Calculated properties

adsorbed CH₃NCH₂ on Pt(111) by RPBE//rev-vdW-DF2 (remark: the same calculation in rev-vdW-DF2 missed its lab check) -> surface binding energy of the adsorbate, Eb (negative if bound) -0.46 eV, formation energy (gas-phase references: CH₄, NH₃, H₂) 2.86 eV
Co(iPr-dad)2 adsorbed on Co/Si-terminated CoSi(100) precovered with 14.1 Si per nm², 1.56 nm² cell, iPr-dad: 1,4-diisopropyl-1,4-diazabutadiene by rev-vdW-DF2 (remark: this method missed its lab check on clean surfaces; the surface itself rearranges) -> surface binding energy of the adsorbate, Eb (negative if bound) -1.79 eV, coverage-induced change in adsorption energy from the clean surface (positive if weaker) 0.37 eV